r²SCAN run on BaGaSn (P63/mmc, hexagonal), Ga 2p core electrons, reference: gallium, in space group 64 finished: binding energy from the Fermi level = 1116.31 eV, binding energy shift = -0.09 eV, initial state part of the shift = -0.05 eV, screening part of the shift = -0.03 eV
r2SCAN+U run on delafossite palladium cobalt oxide (R-3m, rhombohedral), Co 2p3/2 core electrons finished: binding energy from the Fermi level = 781.34 eV
HSE06 run on Zr3O2 (R-3c, rhombohedral), Zr 3d5/2 core electrons finished: binding energy from the Fermi level = 178.69 eV
r²SCAN run on Ir2P (Fm-3m), P 2p core level, reference: CoP, in space group 62 finished: binding energy from the Fermi level = 130.64 eV, binding energy shift = 1.14 eV, initial state part of the shift = 0.59 eV, screening part of the shift = 0.55 eV
r²SCAN run on ordered InSb0.125As0.875 (F-43m, cubic), Sb 3d core electrons, reference: antimony, in space group 166 finished: binding energy from the Fermi level = 527.08 eV, binding energy shift = -1.12 eV, initial state part of the shift = -1.39 eV, screening part of the shift = 0.28 eV
r²SCAN run on Ag7NiF12 (R-3), Ni 2p core level, reference: NiAl, in space group 221 finished: binding energy from the Fermi level = 853.27 eV, binding energy shift = 0.47 eV, initial state part of the shift = -0.58 eV, screening part of the shift = 1.04 eV
r²SCAN run on famatinite Cu3SbS4 (I-42m, tetragonal), S 2p core electrons, reference: 2H-TaS2, in space group 194 finished: binding energy from the Fermi level = 161.92 eV, binding energy shift = 1.11 eV, initial state part of the shift = 1.30 eV, screening part of the shift = -0.19 eV
r²SCAN run on TiNiIrZn (I-4m2), Ir 4f core level, reference: iridium, in space group 225 finished: binding energy from the Fermi level = 60.15 eV, binding energy shift = -0.65 eV, initial state part of the shift = -0.90 eV, screening part of the shift = 0.25 eV
r²SCAN run on B20 iron monogermanide (P213, cubic), Ge 3d core electrons, reference: germanium, in space group 227 finished: binding energy from the Fermi level = 29.04 eV, binding energy shift = -0.32 eV, initial state part of the shift = 0.01 eV, screening part of the shift = -0.34 eV
HSE06 run on pentaniobium trisilicide (Nb5Si3) (P63/mcm, hexagonal), Si 2p3/2 core electrons finished: binding energy from the Fermi level = 98.71 eV
r²SCAN run on Nb3Au2 (I4/mmm), Nb 3d core level, reference: niobium, in space group 229 finished: binding energy from the Fermi level = 202.96 eV, binding energy shift = 0.66 eV, initial state part of the shift = 0.70 eV, screening part of the shift = -0.04 eV
r²SCAN run on TiV3N4 (Pm-3m, cubic), N 1s core electrons, reference: TiN, in space group 225 finished: binding energy from the Fermi level = 396.87 eV, binding energy shift = -0.30 eV, initial state part of the shift = -0.20 eV, screening part of the shift = -0.10 eV
r²SCAN run on copper germanium telluride (Cu2GeTe3) (Imm2, orthorhombic), Ge 3d core electrons, reference: germanium, in space group 227 finished: binding energy from the Fermi level = 29.98 eV, binding energy shift = 0.62 eV, initial state part of the shift = 1.04 eV, screening part of the shift = -0.42 eV
r²SCAN run on beta-V3S, S 2p core electrons, reference: 2H-TaS2, in space group 194 finished: binding energy from the Fermi level = 164.04 eV, binding energy shift = 3.23 eV, initial state part of the shift = 3.00 eV, screening part of the shift = 0.23 eV
r²SCAN run on Fe3Ge (Fm-3m, cubic), Ge 3d core electrons, reference: germanium, in space group 227 finished: binding energy from the Fermi level = 28.96 eV, binding energy shift = -0.40 eV, initial state part of the shift = -0.05 eV, screening part of the shift = -0.35 eV
r²SCAN run on Nb5Ge3 (I4/mcm, tetragonal), Nb 3d core electrons, reference: niobium, in space group 229 finished: binding energy from the Fermi level = 203.38 eV, binding energy shift = 1.08 eV, initial state part of the shift = 1.11 eV, screening part of the shift = -0.03 eV